{"formula": "Ag4TeSe5", "sg": "I4/m", "xc": "DFT (r2SCAN)", "heat of formation [eV/atom]": -0.1}
{"formula": "InTi2N MAX phase", "xc": "DFT (r2SCAN)", "heat of formation [eV/atom]": -1.2}
{"formula": "LiVI4", "sg": "P-1", "xc": "r2SCAN+U+rVV10", "heat of formation [eV/atom]": -0.8}
{"formula": "Bi2Te1.467Se1.533", "sg": "R-3m, no. 166", "case": "randomly substituted solid solution", "xc": "r2SCAN+rVV10", "heat of formation [eV/atom]": -0.3}
{"formula": "LiNbxTa1−xO3 (x = 0.125)", "sg": "R3c, no. 161", "case": "randomly substituted solid solution", "xc": "DFT (r2SCAN)", "heat of formation [eV/atom]": -2.9}
{"formula": "ZrHfSi", "sg": "I4/mcm, no. 140", "case": "randomly substituted solid solution", "xc": "DFT (r2SCAN)", "heat of formation [eV/atom]": -0.8}
{"formula": "ScxSr1−xGe (x = 0.733)", "sg": "Cmcm, no. 63", "case": "randomly substituted solid solution", "xc": "DFT (r2SCAN)", "heat of formation [eV/atom]": -0.7}
{"formula": "CdxMg1−xSe (x = 0.886)", "sg": "F-43m, no. 216", "case": "randomly substituted solid solution", "xc": "r2SCAN+rVV10", "heat of formation [eV/atom]": -0.8}
{"formula": "CdxZn1−xSnAs2 (x = 0.35)", "sg": "I-42d, no. 122", "case": "randomly substituted solid solution", "xc": "r2SCAN+rVV10", "heat of formation [eV/atom]": -0.2}
{"formula": "beta-V2O5", "sg": "P21/m", "expt.": "V2O5 (Pmmn): formation enthalpy -373 kcal/mol, or -2.31 eV/atom (298 K)", "xc": "r2SCAN+rVV10", "heat of formation [eV/atom]": -2.5}
{"formula": "RuSr4O6", "sg": "R-3c, no. 167", "xc": "DFT (r2SCAN)", "heat of formation [eV/atom]": -2.6}
{"formula": "Zr2.25Rh0.75N4", "sg": "Pnma, no. 62", "case": "randomly substituted solid solution", "xc": "DFT (r2SCAN)", "heat of formation [eV/atom]": -1.1}
{"formula": "InCu6O8", "sg": "Fm-3m, no. 225", "xc": "DFT (r2SCAN)", "heat of formation [eV/atom]": -0.9}
{"formula": "yellow TlI", "expt.": "formation enthalpy -0.6416 eV/atom (298 K)", "xc": "r2SCAN+rVV10", "heat of formation [eV/atom]": -0.7}
{"formula": "Nb5Ge1.5Ga1.5", "sg": "I4/mcm", "case": "random alloy", "xc": "DFT (r2SCAN)", "heat of formation [eV/atom]": -0.5}
{"formula": "CuAlTe0.208Se1.792", "sg": "I-42d", "case": "random alloy", "xc": "r2SCAN+rVV10", "heat of formation [eV/atom]": -0.7}
{"formula": "Ba3SiF", "sg": "C2/m", "xc": "r2SCAN+rVV10", "heat of formation [eV/atom]": -1.5}
{"formula": "ZnSn(Sb1−xPx)2 (x = 0.25)", "sg": "I-42d, no. 122", "case": "randomly substituted solid solution", "xc": "r2SCAN+rVV10", "heat of formation [eV/atom]": -0.1}
{"formula": "Mo2VO6", "sg": "P42/mnm, no. 136", "xc": "DFT (r2SCAN)", "heat of formation [eV/atom]": -2.3}
{"formula": "La(Ru1−xPtx)2 (x = 0.75)", "sg": "Fd-3m, no. 227", "case": "randomly substituted solid solution", "xc": "DFT (r2SCAN)", "heat of formation [eV/atom]": -0.9}
{"formula": "Mn0.722Pd0.278NiAs", "sg": "P-62m", "case": "random alloy", "xc": "DFT (r2SCAN)", "heat of formation [eV/atom]": -0.4}
{"formula": "ordered W0.5Mo0.5S2", "sg": "P-6m2, no. 187", "xc": "r2SCAN+rVV10", "heat of formation [eV/atom]": -1.0}
{"formula": "Ba2.688Sr0.312GeO", "sg": "Pnma, no. 62", "case": "randomly substituted solid solution", "xc": "r2SCAN+rVV10", "heat of formation [eV/atom]": -1.6}
{"formula": "GdNixFe1−xO3 (x = 0.25)", "sg": "Pnma, no. 62", "case": "randomly substituted solid solution", "xc": "r2SCAN+U", "heat of formation [eV/atom]": -2.7}